DFT results

* clean (111) facet of Cu, reaction HfI4 → HfI3* + I* at a full inhibitor layer of 3-hexyne (bound by hexyne → C6H9* + ½ H2; 2.7 per nm²), surface cell area 1.48 nm²: r2SCAN+rVV10 (remark: the inhibitors move aside, over an unknown barrier) Bader charge on the reacting Cu atom in the transition state 0.04 e, Bader charge on the reacting Hf atom in the transition state 2.05 e, Bader charge on the reacting I atom in the transition state -0.39 e